First-principles data

| Compound | Space group | Case | Functional | Result |
|---|---|---|---|---|
| Al$_2$FeLa$_3$O$_9$ | Cmmm | +1.5% isotropic strain within the (001) plane | PBEsol | spin polarization near the Fermi level -34.86 %; half-trace of the in-plane stress tensor (compression negative) 1.950 GPa |
| CdHgSTe | R3m | at the lattice parameters of HgZnSTe | PBE | computed energy gap 0.00 eV |